- Cu2ZnSiS4 (space group Pmn21), gap: HSE06, wavelength: 1550, thickness: 500: r2SCAN+rVV10 calculated Kane energy at the minimum direct band gap 0.71 eV